- ScZnGa<sub>5</sub> in P4/mmm: r²SCAN DOS within ~0.2 eV of E<sub>F</sub> 0.315 states/eV per atom
- MgNi<sub>3</sub>S<sub>4</sub> in P-43m: GGA-PBEsol DOS within ~0.2 eV of E<sub>F</sub> 0.810 states/eV per atom